First-principles data

r2SCAN run on BaMg₃N₄Ti (space group Cm) (remark: signs depend on the cell's orientation) finished: EO coefficient r21 = 1.35 pm/V, EO coefficient r51 = 1.11 pm/V, EO coefficient r13 = 0.86 pm/V, EO coefficient r11 = 0.38 pm/V
HSE06 with spin–orbit coupling run on Mg₅Se₄Te (space group I4̄m2), conduction electrons finished: Seebeck coefficient (1e+18 cm⁻³ doping, 300 K) = -297 μV K⁻¹, Seebeck coefficient (1e+19 cm⁻³ doping, 300 K) = -123 μV K⁻¹, Seebeck coefficient (1e+20 cm⁻³ doping, 300 K) = -31 μV K⁻¹
r2SCAN run on Ag₃Sc (space group Pmmn) finished: Drude plasma energy = 4.6 eV, RMS Fermi speed = 0.57 ×10⁶ m/s, total density of states at EF (spin up + spin down) = 0.44 per eV per atom, λ = 0.21, electron-phonon coupling parameter for transport = 0.22, phonon energy ħω where cumulative λtr(ω) reaches λtr/2 = 12 meV
HSE06 with spin–orbit coupling run on YInO3 (space group Pnma), electrons finished: Seebeck coefficient (1e+18 cm⁻³ doping, 600 K) = -458 μV K⁻¹, Seebeck coefficient (1e+19 cm⁻³ doping, 600 K) = -264 μV K⁻¹, Seebeck coefficient (1e+20 cm⁻³ doping, 600 K) = -100 μV K⁻¹
HSE06 with spin–orbit coupling run on BeK₄P₂ (space group R3̄m), hole carriers finished: Seebeck coefficient (1e+18 cm⁻³ doping, 900 K) = 832 μV K⁻¹, Seebeck coefficient (1e+19 cm⁻³ doping, 900 K) = 634 μV K⁻¹, Seebeck coefficient (1e+20 cm⁻³ doping, 900 K) = 435 μV K⁻¹, Seebeck coefficient (1e+21 cm⁻³ doping, 900 K) = 234 μV K⁻¹
r2SCAN with spin–orbit coupling run on AgAl₂CuTe₄ (space group I4̄2m) (remark: The undoped crystal's own electrons and holes change the coefficient by 10 μV/K or more up to 10¹⁸ per cm³ at 900 K, and the second set's often at heavier doping and lower temperature too. Those values hang on the gap, and on giving electrons and holes the same relaxation time. r2SCAN usually makes a gap too narrow. HSE06 gives these bands a gap of 1.30 eV) finished: intrinsic charge-carrier density (ni, 600 K) = 2.9e+15 cm⁻³, intrinsic charge-carrier density (ni, 900 K) = 1.4e+17 cm⁻³
HSE06 with spin–orbit coupling run on indium bismuthide (space group P4/nmm), conduction electrons finished: maximum power factor per unit relaxation time (PF/τ) at room temperature = 8.9 ×10¹⁰ W/(m K² s), maximum power factor per unit relaxation time (PF/τ) at 600 K = 29 ×10¹⁰ W/(m K² s), maximum power factor per unit relaxation time (PF/τ) at 900 K = 39 ×10¹⁰ W/(m K² s)
r2SCAN+U and HSE06 run on CoF₆Fe (space group P1̄) finished: static dielectric constant ε0 = 8.7
r2SCAN+U and HSE06 run on Ba₂Fe₂O₁₃Ti₄ (space group C2/m) finished: clamped-ion dielectric permittivity ε(∞) = 4.69, ionic contribution to the dielectric constant = 26.4, n = 2.16, optical birefringence = 0.138, optical reflectivity at photon energies below Eg = 0.135, electronic polarizability volume = 35.4 Å³ per formula unit
r2SCAN run on AsSY₂ (space group R3̄m) finished: ρ(300 K) = 18.0 μΩ·cm
r2SCAN run on EuF3 (space group Pnma) finished: mean on-site force constant Φii of Eu = 229 N/m, mean on-site force constant Φii of F = 100 N/m
r2SCAN run on AuCd-type IrMo, T/K = 600 (remark: metallic, and in good metals electrons carry most of the heat; by r2SCAN, their part is 64 W/(m K) at 300 K; the lattice part leaves out scattering by electrons, so may be too high) finished: lattice thermal conductivity along the a axis = 8.6 W/m·K, κL along b = 14 W/m·K, lattice thermal conductivity κl in the c direction = 6.8 W/m·K
r2SCAN run on quartz-type boron phosphate (space group P3₁21) finished: formation energy from the elements = -2.45 eV per atom
r2SCAN with spin–orbit coupling run on HgAs2O6 (space group P-31m) finished: thermopower S (undoped, a direction, 900 K) = -536 μV K⁻¹, intrinsic Seebeck coefficient along the c axis at 900 K = -354 μV K⁻¹
r2SCAN run on GeMgRh₄Zn₂ (space group P4/mmm) finished: λ = 0.12, partial λ of the lowest three phonon branches relative to λ_tot = 28 %, superconducting Tc = 0.00 K, Tc^aniso = 0.00 K, electronic heat capacity coefficient renormalised by electron-phonon coupling = 6.0 mJ/(K² mol of formula units), total density of states at EF (spin up + spin down) = 0.28 per eV per atom
r2SCAN+rVV10 run on Ga₂S₂Se₂Sr (space group Cccm), T/K = 300 finished: κ-weighted median phonon group velocity for transport along the most conductive direction = 1.6 km/s, median relaxation time of heat-carrying phonons along the highest-κ direction = 11 ps